Within r2SCAN + SOC, Cr2ZnC (chromium zinc carbide) (space group P6_3/mmc) is found to have an orbital moment of Cr for a-axis magnetisation of -0.013 μB and a Cr orbital moment for magnetization along the c axis of -0.005 μB.
Within r2SCAN + SOC, the Fe-Ni-Pt compound FeNi4Pt (space group Cmmm) is found to have a Fe orbital moment for magnetization along the b axis of 0.069 μB, a Pt orbital moment for magnetization along the b axis of 0.088 μB, a Fe orbital moment for magnetization along the c axis of 0.060 μB and a Pt orbital moment for magnetization along the c axis of 0.096 μB.
Cs2MnTe2 (cesium manganese telluride) (space group Ibam) was studied in r2SCAN + SOC, where its orbital moment of Mn for a-axis magnetisation equals 0.032 μB and its Mn orbital moment for magnetization along the b axis equals 0.031 μB.
Within r2SCAN + SOC, Ru2MnSi (ruthenium manganese silicide) (space group P4/mmm) is found to have an orbital moment of Ru for a-axis magnetisation of 0.014 μB and an orbital moment of Mn for a-axis magnetisation of 0.027 μB.